First-principles data

| Formula | Symmetry | System | Theory | Remark | Result |
|---|---|---|---|---|---|
| tetragonal MoIrRu3Ni3 | P-4m2 | - | MACE-MPA-0 (machine-learned potential) | - | bulk elastic modulus 268 GPa |
| CsNa2Sb | R-3m | - | LDA | - | effective mass of electrons 0.07 m₀ |
| tetragonal ZrPt6Ag | P4/mmm | under biaxial strain of +1.2% in the (001) plane | r²SCAN | - | out-of-plane strain ε⊥ for the (001) orientation -1.494 % |
| trigonal IrNi4Ag | P3m1 | - | MACE-MPA-0 (machine-learned potential) | - | formation energy 0.18 eV atom⁻¹ |
| cubic UV2 | Fd-3m | +3% [001] uniaxial strain | r2SCAN+SOC | - | volume 16.2 Å³ per atom |
| cubic Li3Zn | Fm-3m | - | GGA-PBEsol | - | formation energy -0.08 eV atom⁻¹ |
| rock salt yttrium(III) nitride | - | under biaxial strain of +0.8% in the (110) plane | GGA-PBEsol | without LO-TO splitting | highest-frequency Γ mode without LO–TO splitting 194 cm^-1 |
| tetragonal MgIn2GeN4 | I-42m | - | PET-OMat-S (machine-learned potential) | - | bulk elastic modulus 129 GPa |
| orthorhombic Zn2HgSSe2 | Cmc2_1 | - | GGA-PBEsol | - | effective mass of electrons 0.07 m₀ |
| tetragonal InSc2BSb4 | P-4m2 | - | revTPSS | - | calculated band gap 0.00 eV |
| tetragonal Ti2Co4GaAl | P4/mmm | P4/mmm ordering, 100% unlike pairs | GGA-PBEsol | - | volume 11.9 Å³ per atom |
| VRhPd6 | P4/mmm | - | LDA | - | density of states N(E) averaged over approximately EF ± 0.4 eV 1.378 states/eV per atom; maximum local spin moment 0.375 μB |
| orthorhombic Ru3PtNi2 | Cmmm | - | GGA-PBEsol | - | theoretical density 13.38 g/cm³; mean NN distance 2.573 Å; lattice constant a 3.693 Å; b 11.01 Å; unit cell dimension c 3.760 Å; ⟨dNN⟩ (Ru site, 12-fold coordination) 2.622 Å |
| TaMoSi3C5 | P3m1 | - | RPA@r2SCAN | - | formation energy 0.02 eV atom⁻¹ |
| orthorhombic elemental bismuth | Pnma | 2 GPa | GGA-PBEsol | doubtful | density of states N(E) averaged over approximately EF ± 0.2 eV 0.404 states/eV per atom |
| rock salt scandium(III) nitride | - | - | GGA-PBEsol | - | density of states N(E) averaged over approximately EF ± 0.2 eV 0.029 states/eV per atom |